Within rev-vdW-DF2, the surface dissociation step SiHI* + * → SiI* + H* on Si/Ti-terminated Ti₅Si₃(0001) (remark: this method missed its lab check; the program warned about an electronic state) is found to have an energy barrier for the surface reaction from the adsorbed initial state of 0.88 eV.

Within ωB97M-V/C-PCM//B3LYP-D4, the aqueous cleavage of the Ge-Si bond of Ge(OH)3-SiH3 (a cluster model of SiGe) by water (helped by H3PO4) (3 further explicit waters, etchant at 1 mol/L, direct path with no adduct) (remark: this method missed its lab check; the change with temperature is unreliable; ωB97M-V's barriers for Ge and SiGe are far above those from measured etch rates) is found to have a log10 of the reaction rate per bond in 1/s from the Eyring equation at 80 °C with 1 M etchant of -17.1 and a log10 of the reaction rate per bond in 1/s from the Eyring equation at 160 °C with 1 M etchant of -13.4.